1. tungsten titanium oxide (WTiO$_4$) (No. 65), -1.5% biaxial strain in the (100) plane, other dimensions held: TPSS density of states within about 0.2 eV of the Fermi level 0.565 states/eV per atom